| compound | space group | method | remark | heat of formation [eV per atom] |
|---|---|---|---|---|
| Co$_{2}$ZnGa | I4/mmm | HSE06 hybrid DFT | doubtful: it includes the strain energy of another functional's geometry | -0.13 |
| Pt4Cd3Al | I4/mmm | optB86b-vdW | - | -0.47 |